Calculated properties

* underdense amorphous InGaZnO₄ of density 5.53 g/cm³, In atom (bonded to 5 O; to 6 O without the defect; 2.64 Å from the defect) at an O vacancy (charge +2; the missing O was bonded to 3 In and 1 Ga; nearest metals Ga at 2.1 Å, In at 2.3 Å, In at 2.6 Å, In at 2.6 Å and Ga at 3.3 Å): r2SCAN meta-GGA (remark: such values missed their lab check, which had only other elements; a learned potential made the glass; includes a lasting rearrangement of the glass) ¹¹⁵In NMR quadrupolar coupling parameter C_Q 433 MHz, EFG asymmetry parameter η 0.20